Calculated properties

According to transition-state theory on RPBE with r²SCAN+rVV10's prefactor, a single W adatom on Cu(111) with 0.25 ML Mg substituted into the top layer (remark: not checked against measurements; functionals disagree on its spin; the added element's arrangement is assumed) has a surface-diffusion hop rate per path, lowest-barrier direction, 25 °C of 0.21 s⁻¹, a surface-diffusion hop rate per path, lowest-barrier direction, 100 °C of 89 s⁻¹, a surface-diffusion hop rate per path, lowest-barrier direction, 250 °C of 88000 s⁻¹ and a surface-diffusion hop rate per path, lowest-barrier direction, 400 °C of 4e+06 s⁻¹.

At the transition-state theory on PBEsol with r²SCAN+rVV10's prefactor level, a lone Mg ad-atom on Ag(111) (remark: the same calculation in r2SCAN+rVV10 missed its lab check on barriers; only a scale, as the barrier is under 3 kT) shows a surface-diffusion hop rate per path, lowest-barrier direction, 25 °C of 3.9e+11 s⁻¹, a surface-diffusion hop rate per path, lowest-barrier direction, 100 °C of 5.4e+11 s⁻¹, a surface-diffusion hop rate per path, lowest-barrier direction, 250 °C of 7.9e+11 s⁻¹ and a surface-diffusion hop rate per path, lowest-barrier direction, 400 °C of 9.7e+11 s⁻¹.